Calculated properties

Q: What does r2SCAN give for ZrSn2S6 [P-3m1]?
A: The static dielectric constant is 17.9.

Q: What does HSE06 give for Cu2CdSiO4 [C222]?
A: The calculated least direct gap is 2.38 eV, the density is 4.57 g/cm³ and the energy above competing phases is 53 meV/atom.

Q: What does r2SCAN, static, by perturbation theory give for ZnInAlO4 [R3m]?
A: The powder-averaged static d is 1.53 pm/V and the largest static d for like polarisations is 2.22 pm/V.

Q: What does r2SCAN give for SrLa2Ta2N6 [I4/mmm]?
A: The electronic permittivity is 9.15, the lowest optical vibration is 65 cm⁻¹, the highest vibration at Γ, with the longitudinal shift is 843 cm⁻¹, the largest principal refractive index is 3.19 and the largest principal Born charge of Ta is 8.84 e.